Relaxed structures from a DFT study of S on P's site at the perfect screw dislocation in InP (F-43m)

They can include metastable forms and reference structures, such as a clean host or a free molecule. Learned potentials proposed many of the starting structures, and made any amorphous part.

The defect in the dipole's cell (In288P287S, net moment 1 μB), relaxed in r2SCAN:
576
Lattice="22.1075 -20.4519 2.0873 21.4886 20.4519 -2.0897 0 0 16.707" pbc="T T T"
In 31.323 10.647 -1.017
P 14.4 9.719 -0.797
P 28.894 9.86 -0.791
In 14.393 7.165 -0.706
P 26.49 6.437 -0.601
P 21.651 9.805 -0.568
In 16.807 10.59 -0.637
In 24.06 10.678 -0.61
P 16.807 13.145 -0.602
In 26.462 14.111 -0.634
P 19.252 6.375 -0.543
In 21.658 7.25 -0.521
P 24.053 13.236 -0.536
In 19.21 14.022 -0.508
In 19.28 3.824 -0.383
P 19.189 16.575 -0.342
In 21.585 17.462 -0.321
In 42.374 0.416 0.032
P 21.495 20.007 -0.016
In 6.023 0.499 0.11
In 31.264 0.575 0.162
P 26.732 -3.794 0.409
In 14.699 -3.075 0.413
P 5.918 3.038 0.419
In 29.165 -3.053 0.549
In 37.402 3.74 0.46
P 34.996 2.822 0.641
P 12.348 -4.046 0.74
In 8.326 3.85 0.679
In 12.286 -6.564 0.822
P 8.33 6.417 0.783
P 31.633 -7.224 0.851
In 32.556 7.225 0.926
P 10.751 9.779 1.016
P 32.551 9.788 1.033
In 10.747 7.214 1.13
P 9.838 -7.246 1.188
In 34.041 -6.398 1.217
P 30.113 6.498 1.25
In 13.175 10.591 1.249
P 34.02 -3.82 1.278
In 30.141 3.968 1.315
In 27.693 10.705 1.332
P 13.231 2.89 1.378
P 15.617 6.337 1.419
P 27.697 13.267 1.419
P 11.15 -0.613 1.522
In 18.026 7.203 1.529
In 25.282 7.284 1.494
P 18.021 9.76 1.467
P 25.281 9.841 1.467
In 20.428 10.633 1.522
In 15.582 14.005 1.469
P 4.945 -3.782 1.648
In 36.444 -3.033 1.631
In 7.342 -2.875 1.567
P 27.755 2.998 1.603
In 15.628 3.779 1.582
P 22.875 6.408 1.574
P 20.419 13.189 1.579
In 22.824 14.064 1.571
P 20.494 2.965 1.736
In 22.89 3.854 1.734
P 22.792 16.616 1.75
P 36.255 -0.496 1.998
P 25.321 -0.435 2.041
In 13.459 0.383 2.003
In 27.67 0.465 2.024
P 18.199 -0.469 2.111
In 20.588 0.422 2.063
In 38.686 0.377 2.098
In 2.382 0.456 2.088
P 7.239 -0.354 2.176
P 20.805 -17.488 2.413
In 23.205 -16.601 2.417
P 23.095 -3.842 2.39
In 18.281 -3.018 2.386
P 15.883 -3.896 2.527
In 25.494 -2.968 2.465
P 38.64 2.917 2.514
In 4.717 3.877 2.524
P 23.179 -14.046 2.568
In 18.324 -13.267 2.61
In 25.587 -13.179 2.646
In 20.732 -9.83 2.616
P 20.724 -7.271 2.56
In 23.13 -6.397 2.57
P 15.913 -14.144 2.717
P 18.324 -10.705 2.671
P 25.586 -10.618 2.672
P 28 -7.187 2.72
In 15.893 -6.452 2.668
P 30.471 -3.781 2.708
In 11.037 -3.019 2.699
In 27.994 -9.747 2.813
P 9.553 3.126 2.839
In 33.788 3.762 2.849
In 13.486 -9.861 2.89
P 13.489 -7.305 2.925
In 30.427 -6.354 2.903
P 33.781 6.334 2.959
In 9.486 0.59 3.091
In 31.289 0.569 3.072
In 31.332 10.665 3.161
P 35.285 -7.307 3.3
In 8.628 -6.33 3.321
P 11.984 6.349 3.27
In 32.876 -2.963 3.414
P 31.349 3.103 3.368
In 11.988 3.777 3.391
In 28.912 7.287 3.39
P 14.384 9.761 3.383
P 28.909 9.847 3.394
P 8.665 -3.756 3.519
In 14.394 7.199 3.474
In 16.798 10.608 3.539
In 26.459 14.101 3.536
P 19.244 6.356 3.634
P 26.505 6.421 3.566
P 21.647 9.795 3.608
In 24.055 10.668 3.568
P 16.79 13.166 3.572
P 24.051 13.225 3.638
P 37.677 -3.894 3.704
P 16.853 2.917 3.718
In 26.532 3.864 3.696
In 21.649 7.239 3.654
In 19.197 14.036 3.671
In 40.074 -3.017 3.84
In 3.703 -2.948 3.782
P 24.126 2.998 3.824
In 19.26 3.8 3.797
P 19.166 16.59 3.839
In 21.567 17.473 3.862
P 29.044 -0.371 4.022
P 39.99 -0.47 4.124
In 16.893 0.381 4.136
In 24.192 0.454 4.142
P 14.456 -0.488 4.249
P 3.535 -0.414 4.167
P 21.815 -0.446 4.156
In 35.196 0.342 4.243
In 42.381 0.417 4.171
P 21.462 20.019 4.169
In 5.907 0.457 4.251
P 24.425 -17.45 4.486
In 19.561 -16.655 4.522
P 19.497 -3.877 4.482
In 21.893 -2.992 4.462
In 19.518 -6.431 4.646
P 26.751 -3.789 4.584
In 14.633 -3.034 4.588
P 32.889 -0.662 4.578
P 5.943 3.02 4.597
P 19.548 -14.096 4.683
P 26.802 -14.019 4.74
In 21.955 -13.216 4.662
P 21.953 -10.656 4.707
In 24.363 -9.783 4.747
P 17.115 -7.306 4.74
P 24.359 -7.222 4.675
In 29.159 -2.895 4.665
In 37.411 3.762 4.66
In 14.709 -13.289 4.844
In 17.117 -9.863 4.774
In 26.77 -6.35 4.777
In 29.211 -13.168 4.925
P 14.713 -10.733 4.933
P 29.211 -10.611 4.917
P 12.193 -3.779 4.889
P 35.016 2.868 4.862
In 8.325 3.966 4.901
P 31.643 -7.243 5.037
In 12.231 -6.373 4.991
P 8.317 6.499 4.973
In 32.551 7.205 5.099
In 31.633 -9.802 5.151
P 10.753 9.795 5.197
P 32.548 9.772 5.204
In 10.755 7.233 5.305
P 9.833 -7.218 5.369
In 34.088 -6.522 5.396
P 34.125 -4.008 5.444
P 30.134 6.399 5.438
In 13.173 10.604 5.461
In 27.683 10.701 5.499
P 13.213 2.828 5.589
In 30.148 3.826 5.551
P 15.609 6.314 5.588
P 18.019 9.755 5.634
P 25.278 9.823 5.639
P 27.678 13.256 5.596
In 7.365 -2.921 5.718
P 22.874 6.401 5.745
In 18.018 7.195 5.701
In 25.284 7.262 5.662
In 20.427 10.633 5.694
P 20.423 13.191 5.747
In 15.581 13.999 5.665
In 22.83 14.07 5.741
P 4.953 -3.798 5.816
In 36.478 -3.058 5.813
P 27.73 3.026 5.803
In 15.613 3.749 5.766
P 20.502 2.963 5.905
In 22.903 3.849 5.896
P 22.806 16.626 5.914
In 9.46 0.553 6.042
In 27.843 0.488 6.116
P 18.199 -0.482 6.204
P 36.521 -0.526 6.222
P 25.435 -0.4 6.236
In 20.581 0.416 6.194
P 7.122 -0.414 6.302
In 38.859 0.386 6.277
In 2.367 0.457 6.299
In 13.353 0.345 6.435
In 18.266 -3.026 6.543
P 20.799 -17.489 6.58
In 23.199 -16.607 6.586
P 23.118 -3.829 6.576
In 25.52 -2.939 6.631
P 23.182 -14.05 6.74
P 20.733 -7.262 6.744
In 23.14 -6.386 6.749
P 15.871 -3.911 6.658
P 38.679 2.921 6.688
In 4.712 3.878 6.674
In 18.33 -13.255 6.791
In 25.589 -13.176 6.822
P 25.585 -10.618 6.846
In 20.737 -9.821 6.797
In 15.888 -6.466 6.826
P 30.431 -3.778 6.845
P 15.923 -14.126 6.91
P 18.329 -10.694 6.856
P 27.997 -7.2 6.89
In 13.48 -9.869 7.026
In 27.998 -9.76 6.984
P 13.476 -7.31 7.02
P 9.542 2.988 6.969
In 30.412 -6.337 7.063
In 11.042 -3.128 7.131
P 32.978 -0.538 7.086
In 33.743 3.757 7.056
P 33.77 6.334 7.144
In 31.323 10.642 7.334
In 32.865 -3.048 7.429
P 11.969 6.343 7.442
P 35.276 -7.293 7.548
In 8.607 -6.353 7.511
In 11.939 3.777 7.542
In 28.902 7.291 7.526
P 11.15 -0.612 7.612
P 31.343 2.972 7.629
In 14.393 7.167 7.646
P 14.4 9.721 7.552
P 28.898 9.844 7.556
P 8.614 -3.794 7.732
P 26.499 6.423 7.746
In 16.806 10.592 7.715
In 24.061 10.675 7.737
P 16.806 13.147 7.748
In 26.462 14.111 7.715
P 19.254 6.374 7.807
In 21.661 7.247 7.827
P 21.652 9.803 7.782
P 24.053 13.234 7.812
In 19.209 14.025 7.845
P 37.668 -3.902 7.917
In 3.719 -2.934 7.948
P 16.888 2.931 7.896
In 26.519 3.866 7.899
In 40.062 -3.02 8.038
P 24.113 3 8.002
In 19.283 3.822 7.965
P 19.189 16.577 8.009
In 21.585 17.464 8.032
P 3.621 -0.395 8.342
P 21.778 -0.437 8.322
P 28.943 -0.406 8.289
In 35.116 0.319 8.257
In 17.102 0.404 8.305
In 24.173 0.453 8.277
P 21.495 20.009 8.334
P 14.771 -0.534 8.399
P 39.988 -0.477 8.375
In 42.37 0.418 8.382
In 6.021 0.5 8.463
In 21.878 -2.983 8.627
In 31.296 0.535 8.625
P 24.416 -17.446 8.662
In 19.583 -16.639 8.701
P 19.477 -3.866 8.653
In 21.966 -13.212 8.836
In 19.506 -6.423 8.82
P 26.755 -3.8 8.759
In 14.699 -3.075 8.766
P 5.917 3.039 8.771
In 37.414 3.753 8.816
P 19.561 -14.084 8.859
P 26.806 -14.016 8.917
P 21.96 -10.654 8.883
In 24.368 -9.783 8.924
P 17.098 -7.292 8.919
P 24.363 -7.226 8.852
In 26.772 -6.355 8.948
In 29.168 -2.916 8.852
In 14.694 -13.266 9.024
In 17.104 -9.854 8.953
P 35.023 2.839 9.02
In 8.326 3.851 9.032
In 29.208 -13.143 9.134
P 14.688 -10.699 9.11
P 29.216 -10.588 9.106
P 12.348 -4.047 9.093
P 8.33 6.419 9.136
P 31.635 -7.208 9.208
In 12.286 -6.565 9.175
In 31.642 -9.777 9.332
In 32.559 7.23 9.277
P 10.749 9.784 9.371
P 32.553 9.793 9.387
P 9.839 -7.25 9.54
In 10.746 7.217 9.483
In 34.036 -6.362 9.582
P 30.117 6.506 9.607
In 13.176 10.587 9.6
P 34.002 -3.777 9.666
P 13.231 2.89 9.73
In 30.134 3.974 9.676
In 27.695 10.705 9.673
P 15.619 6.334 9.768
In 25.283 7.284 9.834
P 18.023 9.758 9.817
P 25.282 9.841 9.814
P 27.697 13.268 9.767
In 15.587 13.996 9.825
In 7.342 -2.875 9.919
P 11.151 -0.613 9.874
In 15.629 3.777 9.931
P 22.877 6.406 9.922
In 18.028 7.201 9.879
In 20.43 10.632 9.872
P 20.422 13.187 9.929
In 22.827 14.063 9.921
P 4.945 -3.782 9.998
In 36.438 -3.034 9.997
P 27.748 3.023 9.984
P 20.496 2.966 10.086
In 22.894 3.851 10.073
P 22.795 16.616 10.1
In 27.709 0.461 10.324
P 36.3 -0.493 10.388
P 25.337 -0.416 10.415
In 13.459 0.382 10.355
In 20.593 0.422 10.407
In 2.382 0.458 10.44
P 18.203 -0.468 10.462
P 7.238 -0.354 10.527
In 38.718 0.387 10.464
P 23.1 -3.837 10.741
In 18.283 -3.017 10.737
P 20.807 -17.485 10.763
In 23.206 -16.599 10.769
In 25.5 -2.953 10.789
P 23.182 -14.043 10.92
P 20.728 -7.266 10.912
In 23.133 -6.392 10.918
P 15.885 -3.894 10.88
P 38.658 2.927 10.869
In 4.718 3.879 10.877
In 18.331 -13.259 10.964
In 25.589 -13.175 10.998
P 18.329 -10.698 11.024
P 25.59 -10.613 11.025
In 20.736 -9.825 10.968
In 15.894 -6.449 11.02
P 15.923 -14.132 11.072
P 28.006 -7.176 11.072
P 30.46 -3.746 11.055
In 11.038 -3.019 11.052
In 13.488 -9.857 11.243
In 27.998 -9.737 11.165
P 9.553 3.125 11.192
In 33.8 3.786 11.191
P 13.49 -7.302 11.278
In 30.427 -6.321 11.252
P 33.785 6.353 11.316
In 9.485 0.589 11.442
In 31.275 0.621 11.525
In 31.333 10.674 11.511
P 35.289 -7.31 11.647
P 11.985 6.346 11.621
In 8.629 -6.33 11.672
P 31.355 3.156 11.748
In 11.988 3.775 11.743
In 28.903 7.313 11.73
P 14.388 9.753 11.731
P 28.907 9.868 11.745
In 32.847 -3.001 11.841
In 14.397 7.192 11.824
P 8.665 -3.755 11.871
P 26.495 6.452 11.922
In 16.803 10.601 11.891
In 24.057 10.668 11.917
P 16.797 13.158 11.925
In 26.46 14.101 11.886
In 26.508 3.9 12.036
P 19.244 6.357 11.985
In 21.65 7.239 12.002
P 21.648 9.795 11.959
P 24.053 13.225 11.989
In 19.204 14.03 12.023
P 37.688 -3.903 12.056
In 3.705 -2.948 12.133
P 16.853 2.918 12.069
In 19.26 3.801 12.145
In 40.083 -3.019 12.196
P 24.114 3.011 12.179
P 19.176 16.585 12.191
In 21.574 17.47 12.215
P 29.032 -0.357 12.427
P 40.009 -0.471 12.489
P 3.535 -0.414 12.519
P 21.805 -0.443 12.512
In 16.894 0.382 12.485
In 42.396 0.419 12.53
In 24.174 0.466 12.481
P 21.47 20.016 12.528
P 14.456 -0.487 12.601
In 35.262 0.381 12.598
In 5.907 0.457 12.603
P 24.425 -17.448 12.839
P 19.498 -3.874 12.835
In 21.894 -2.99 12.809
In 19.575 -16.648 12.876
P 26.738 -3.786 12.927
In 14.634 -3.033 12.941
P 19.555 -14.089 13.037
In 21.961 -13.212 13.015
P 24.359 -7.219 13.027
In 19.52 -6.428 12.998
In 29.134 -2.881 13.008
P 32.941 -0.61 13.043
P 5.943 3.02 12.95
In 37.431 3.776 13.008
P 26.803 -14.017 13.093
P 21.956 -10.652 13.06
In 17.121 -9.857 13.127
In 24.365 -9.78 13.099
P 17.118 -7.301 13.094
In 26.768 -6.347 13.125
In 14.716 -13.278 13.195
P 12.194 -3.776 13.243
P 35.03 2.892 13.208
In 29.211 -13.166 13.278
P 14.717 -10.724 13.287
P 29.21 -10.609 13.271
In 12.232 -6.369 13.344
In 8.325 3.964 13.254
P 8.316 6.497 13.326
P 31.636 -7.236 13.388
In 32.55 7.224 13.448
In 31.63 -9.799 13.505
P 10.754 9.79 13.547
P 32.548 9.787 13.558
P 9.834 -7.211 13.722
In 34.09 -6.559 13.746
In 10.755 7.228 13.657
P 34.145 -4.04 13.806
P 30.12 6.457 13.793
In 13.179 10.585 13.811
P 13.213 2.827 13.942
In 30.126 3.903 13.875
P 15.61 6.313 13.942
In 27.68 10.71 13.854
In 25.275 7.278 14.02
P 18.02 9.753 13.989
P 25.274 9.835 13.996
In 20.429 10.63 14.047
P 27.678 13.263 13.951
In 15.588 13.987 14.016
In 7.366 -2.921 14.071
In 15.613 3.749 14.12
P 22.869 6.41 14.1
In 18.019 7.193 14.055
P 20.426 13.188 14.101
In 22.833 14.068 14.095
P 4.954 -3.798 14.168
In 36.499 -3.078 14.165
P 27.712 3.088 14.157
In 22.889 3.859 14.246
P 20.494 2.966 14.259
P 22.809 16.623 14.269
In 9.461 0.552 14.394
In 27.735 0.56 14.373
In 20.569 0.42 14.546
P 18.191 -0.481 14.558
P 36.551 -0.541 14.562
P 25.395 -0.396 14.603
In 38.888 0.394 14.639
P 7.122 -0.414 14.655
In 2.373 0.455 14.655
In 13.354 0.345 14.788
P 20.807 -17.488 14.936
In 23.205 -16.605 14.941
P 23.114 -3.826 14.93
In 18.266 -3.025 14.896
P 15.872 -3.909 15.012
In 25.513 -2.94 14.971
P 38.682 2.923 15.042
In 4.713 3.876 15.029
P 23.184 -14.048 15.095
In 18.337 -13.249 15.144
P 20.734 -7.259 15.097
In 23.141 -6.385 15.1
In 25.59 -13.175 15.177
P 18.332 -10.689 15.21
P 25.584 -10.617 15.2
In 20.74 -9.818 15.15
P 27.99 -7.2 15.243
In 15.89 -6.464 15.18
P 30.411 -3.772 15.2
P 15.928 -14.116 15.263
In 27.997 -9.763 15.338
P 32.921 -0.616 15.306
P 9.542 2.988 15.322
In 13.482 -9.863 15.379
P 13.478 -7.305 15.374
In 30.406 -6.351 15.421
In 33.735 3.768 15.385
In 11.043 -3.127 15.485
P 33.761 6.339 15.492
In 32.861 -3.133 15.779
P 11.97 6.341 15.794
P 35.286 -7.315 15.893
In 8.607 -6.349 15.865
P 31.311 3 15.929
In 11.94 3.775 15.896
In 28.891 7.312 15.89
P 11.15 -0.611 15.966
P 8.614 -3.791 16.086
P 37.68 -3.913 16.269
In 3.721 -2.936 16.303
P 16.885 2.932 16.252
In 26.493 3.886 16.26
In 40.073 -3.026 16.389
P 24.096 3.01 16.358
In 35.135 0.328 16.53
S 28.848 -0.449 16.597
In 24.137 0.468 16.638
P 39.994 -0.484 16.735
P 3.624 -0.398 16.698
P 21.757 -0.438 16.677
In 17.099 0.405 16.661
P 14.769 -0.534 16.754
P 24.418 -17.447 17.018
P 19.475 -3.867 17.008
In 21.874 -2.984 16.984
In 19.59 -16.637 17.056
P 19.562 -14.084 17.213
In 21.967 -13.211 17.19
P 21.96 -10.653 17.237
P 24.36 -7.223 17.207
In 19.505 -6.425 17.175
P 26.805 -14.018 17.271
In 17.103 -9.855 17.306
In 24.369 -9.783 17.279
P 17.097 -7.294 17.273
In 26.771 -6.365 17.306
In 14.692 -13.267 17.376
In 29.207 -13.148 17.488
P 14.687 -10.7 17.463
P 29.213 -10.593 17.46
In 31.641 -9.792 17.683
